Rb₂Li₁₄Pd₃O₁₄ (Immm)
functional: r²SCAN
bandgap (r2SCAN, SOC not included): 1.53 eV